{"compound": "Gd2Be2O5", "space_group": "Cc", "method": "GGA-PBE", "formation energy [eV/atom]": -3.06}
{"compound": "As12LaMn4", "space_group": "No. 204", "system": "NM calculation", "method": "r²SCAN", "formation energy [eV/atom]": -0.20}
{"compound": "AsMg4Se4Tl", "space_group": "No. 160", "method": "r2SCAN+rVV10", "formation energy [eV/atom]": -1.10}
{"compound": "Cu2KSe4Ta", "space_group": "No. 40", "method": "r2SCAN+rVV10", "total magnetic moment per atom [μB per atom]": 0.00}
{"compound": "Br4F2Tl2V", "space_group": "No. 139", "method": "r2SCAN+rVV10", "volume [Å³/atom]": 26.0}
{"compound": "H13Li5Ni2", "space_group": "No. 83", "method": "r²SCAN", "total magnetic moment per atom [μB per atom]": 0.00}
{"compound": "HfMgPt2Sb2", "space_group": "No. 122", "method": "GGA-PBE", "total magnetic moment per atom [μB per atom]": 0.00}
{"compound": "Be4LaRu4", "space_group": "No. 86", "method": "r²SCAN", "formation energy [eV/atom]": -0.16}
{"compound": "AgGaTi2", "space_group": "No. 139", "method": "optB86b-vdW", "ρ_calc [g/cm^3]": 7.05, "decomposition energy ΔE_d (compound minus competing phases) [meV atom⁻¹]": 98, "Fermi-level density of states [per eV per atom]": 1.22}
{"compound": "CuF2H2MgO2", "space_group": "No. 43", "method": "r2SCAN+rVV10", "largest site-resolved magnetic moment [Bohr magnetons]": 0.66, "magnetic polarization J [T]": 0.00, "magnetic energy difference ΔE = E_other − E_FM (lowest-energy other order) [meV per magnetic atom]": -13.2}
{"compound": "Na3AuO", "space_group": "Pm-3m", "method": "r²SCAN", "formation energy [eV/atom]": -0.94}
{"compound": "NaBO2", "space_group": "I-42d", "method": "DD-r2SCANH", "calculated electronic band gap [eV]": 10.54}